Calculated properties

Calculations on a Zn atom (bonded to 5 O; 3.02 Å from the defect) at an O vacancy holding one H (charge +1; as H on metal; the missing O was bonded to 3 In and 1 Zn; nearest metals Zn at 1.8 Å, In at 2.2 Å, In at 2.3 Å, In at 2.5 Å and Zn at 3.0 Å) in amorphous form of InGaZnO$_4$ with r2SCAN (remark: not checked against measurements; a learned potential made the glass; without the cell's charged background, about 0.2 eV higher per unit of positive charge; with the core hole its sign may differ) yield an initial-state zinc 1s core-electron binding energy minus its mean value in the film without defects of 0.13 eV and a defect-induced initial-state shift in the Zn 1s binding energy of the same atom of 0.11 eV.